Simulation summary

[SevenNet-0 (machine-learned potential)] Cu6ZnGe (copper zinc germanide) in No. 187: softest optical mode frequency at q = 0 (negative if unstable) = 61.51 cm-1
[r2SCAN] Ti2RuZn in P4/mmm, -1% uniaxial strain along [001]: softest optical mode frequency at q = 0 (negative if unstable) = 158.1 cm-1
[HSE06] intermetallic SrIrZn in No. 187: softest optical mode frequency at q = 0 (negative if unstable) = 99.96 cm-1
[r2SCAN] Ca2RuIrGaSi in No. 25, [010]–[100] shear strain: +2.25%: softest optical mode frequency at q = 0 (negative if unstable) = 129.6 cm-1
[optB88-vdW] Bi2Si2O7 in C2/m: softest optical mode frequency at q = 0 (negative if unstable) = 50.14 cm-1
[r2SCAN] intermetallic Nb5Ta in No. 12: softest optical mode frequency at q = 0 (negative if unstable) = 103.9 cm-1
[optB88-vdW] MoSi2-type AlAu2: softest optical mode frequency at q = 0 (negative if unstable) = 78.11 cm-1
[PBEsol] Ga2PAs in No. 166: softest optical mode frequency at q = 0 (negative if unstable) = 46.91 cm-1, Tr(κ_L)/3 at room temperature = 28.18 W/(m K), lattice contribution to the thermal conductivity normal to the c axis at room temperature = 29.22 W/(m K), c-axis lattice thermal conductivity at room temperature = 26.11 W/(m K), Tr(κ_L)/3 at room temperature with zero isotopic mass variance = 28.91 W/(m K) [observed: GaP0.5As0.5 (alloy, F-43m): thermal conductivity 0.14 W/(cm K) (polycrystal, 273 K, Te-, Se- or Si-doped, n = 2-4e18 cm-3)]
[r2SCAN] Al5P2As2Sb in R3m: softest optical mode frequency at q = 0 (negative if unstable) = 48.67 cm-1
[r2SCAN] GeSe2 in Fdd2: softest optical mode frequency at q = 0 (negative if unstable) = 22.08 cm-1
[HSE06] Co3Ge (cobalt germanide) in No. 139 (remark: doubtful): softest optical mode frequency at q = 0 (negative if unstable) = -193.6 cm-1
[PET-MAD-S 1.6 (machine-learned potential)] intermetallic ScIrGa in No. 187: softest optical mode frequency at q = 0 (negative if unstable) = 106.5 cm-1
[HSE06] intermetallic W2CoIr3 in No. 166 (remark: not the ground state): softest optical mode frequency at q = 0 (negative if unstable) = -94.39 cm-1
[LDA] In4PN2Sb in P-4m2: softest optical mode frequency at q = 0 (negative if unstable) = 32.72 cm-1
[PBEsol] Ag2TlBiCl6 (silver thallium bismuth chloride) in No. 146, (0001) biaxial strain, ε = +1%: softest optical mode frequency at q = 0 (negative if unstable) = 34.16 cm-1, mean clamped-ion dielectric constant = 4.545, directionally averaged long-wavelength refractive index = 2.132, linear birefringence (e-ray index minus o-ray index) = -0.058
[PET-MAD-S 1.6 (machine-learned potential)] BAl3PSb3 in No. 160: softest optical mode frequency at q = 0 (negative if unstable) = 43.30 cm-1
[r2SCAN] intermetallic CaCu2Sn2 in No. 12: softest optical mode frequency at q = 0 (negative if unstable) = 96.37 cm-1
[optB88-vdW] Li2BaCaAs2 in P-3m1, on the lattice of Li2BaCaP2: softest optical mode frequency at q = 0 (negative if unstable) = 87.52 cm-1
[PBEsol] Bi2TeO6 in Ccce: softest optical mode frequency at q = 0 (negative if unstable) = -73.72 cm-1, mean clamped-ion dielectric constant = 6.265, directionally averaged long-wavelength refractive index = 2.503
[r2SCAN] SrAg4Sb2 (strontium silver antimonide) in No. 166, uniaxially strained by +1% along [11-20]: softest optical mode frequency at q = 0 (negative if unstable) = 38.70 cm-1
[HSE12s] Si3C in P-3m1, +2% uniaxial strain along [11-20]: softest optical mode frequency at q = 0 (negative if unstable) = 89.99 cm-1
[PBEsol] intermetallic Hf2ZrRh in No. 123, uniaxially strained by +1.6% along [110]: softest optical mode frequency at q = 0 (negative if unstable) = 78.99 cm-1
[PBEsol] K3Na6As2P in No. 71, (010) biaxial strain, ε = -3%: softest optical mode frequency at q = 0 (negative if unstable) = 65.62 cm-1
[GAM] tetragonal germanium arsenide: softest optical mode frequency at q = 0 (negative if unstable) = 112.2 cm-1